First-principles data

According to HSE06 hybrid DFT, Si on Hf's site near the interface of monoclinic HfO2(001) on amorphous SiO2 (3.9 Å into the monoclinic HfO2 from interface 1, at a site bonded to 7 O) (remark: one site in one model; a metastable level; this method missed its lab check; includes rebonding) has a vertical level above the valence band of monoclinic HfO2, charge -1 to 0 of 2.32 eV, a reorganisation energy released in charge state 0 after vertical charge transition from -1 of 2.67 eV and a configuration coordinate displacement ΔQ for the 0/-1 transition of 10.2 amu^½ Å.